With r²SCAN+rVV10, we obtain for a C atom (in C9H23HfN3; bonded to H, N and C) of the adsorbed product of the step O-Hf(NEtMe)3* + H → O-Hf(NEtMe)2(NMeCHMe)* + H2 (earlier: Hf(NEtMe)4 binds at O-H and loses NEtMe as HNEtMe) on hydroxylated α-cristobalite SiO2(101) (single silanols, 4.9 OH/nm²) (areal coverage of 0.61 per square nanometer) (remark: the product may have lower forms) a C-H bond distance of 1.08 Å, a C-N bond distance of 1.37 Å, a C–C bond length of 1.48 Å and a vertical offset Δz from the highest non-H atom of the pre-adsorption surface of 2.5 Å.